Calculated properties

| crystal | symmetry | system | method | result |
|---|---|---|---|---|
| VWO5 | I4mm, no. 107 | external pressure of 5 GPa | CHGNet 0.3.0 (machine-learned potential) | volume per atom 16.3 Å³/atom |
| MgHgO2 | P3m1, no. 156 | - | MACE-MPA-0 (machine-learned potential) | incompressibility 84 GPa |
| Co2Pd2Ni | R3m, no. 160 | - | PBEsol | magnetic moment 0.91 μ_B/atom |
| Pb4SSe2Te | Pm, no. 6 | - | r²SCAN+rVV10 | ΔEf -0.61 eV/atom |
| TiCl3 | - | 2D sheet | HSE06 | computed bandgap energy 2.60 eV |
| La4N2Te3 | Pnnm, no. 58 | - | PBE | volume per atom 30.3 Å³/atom |
| MgB2Si2 | Pnnm, no. 58 | - | PBEsol | volume per atom 13.6 Å³/atom |
| ZrSnO4 | Cmmm, no. 65 | - | PBE | static dielectric constant 21.0 |